DFT results

## BaC (space group C2/m)
anisotropic Eliashberg theory in r²SCAN results
Tc (anisotropic Eliashberg, r2SCAN): 0.0 K

## Na₂Pt₃Pb₅ (space group Cmc2₁)
anisotropic Eliashberg theory in r²SCAN results
Tc (anisotropic Eliashberg, r2SCAN): 2.0 K